First-principles data

When W2TiSi2C5 in R3m, #160 is calculated with MS-PBEl, the density of states within about 0.4 eV of the Fermi level is 0.375 states/eV per atom.
When gold on the silicon site (next to 6 Co and 3 Ti) in TiCoSi in P-62m, #189 (16.7% Au doping) is calculated with HSE12s (remark: doubtful: the average over energy may be far from the value at the Fermi level itself, and can even change the other way), the density of states within about 0.4 eV of the Fermi level is 0.386 states/eV per atom.
We ran OFR2 on As substituting for Si in Ir2AuSi2 in I4/mmm (1 in 18) and found that its density of states within about 0.4 eV of the Fermi level is 0.197 states/eV per atom.
When Rh2Pt in Pnma, #62 is calculated with vdW-DF3-opt1, the density of states within about 0.4 eV of the Fermi level is 1.559 states/eV per atom.
We ran HSE06 on Pd substituting for Ni in Na2NiH4 in I4/mmm (1 in 9) and found that its density of states within about 0.4 eV of the Fermi level is 0.127 states/eV per atom.
When W in Pm-3n is calculated with r²SCAN+SOC, the density of states within about 0.4 eV of the Fermi level is 0.364 states/eV per atom.
We ran LDA on TiNi2Si6 in C2/m and found that its density of states within about 0.4 eV of the Fermi level is 0.439 states/eV per atom.
We ran HSE06 on arsenic on the phosphorus site in CaRuFeP2 in I-4m2, #119 (substitution level 1/10) and found that its density of states within about 0.4 eV of the Fermi level is 0.242 states/eV per atom.
When CeY3Rh4P4 in C2 is calculated with HISS, the density of states within about 0.4 eV of the Fermi level is 0.393 states/eV per atom.
We ran HSE06 on a neutral nitrogen vacancy (site 2 of 3) in ordered W0.2Mo0.8N in P-6m2, #187 (40-site supercell) and found that its density of states within about 0.4 eV of the Fermi level is 0.410 states/eV per atom.
When a neutral yttrium vacancy in YZrMo4 in F-43m, #216 (24-site supercell) is calculated with LDA, the density of states within about 0.4 eV of the Fermi level is 1.062 states/eV per atom.
When boron on the oxygen site (next to 1 Al and 2 W) in WAlO4 in Cmmm, #65 (25% B doping) is calculated with LDA, the density of states within about 0.4 eV of the Fermi level is 0.353 states/eV per atom.